Cs2CeInCl6 (Pmmn, orthorhombic) was studied in r2SCAN+U, where its energy above hull equals 48 meV/atom and its density equals 3.11 g/cm³.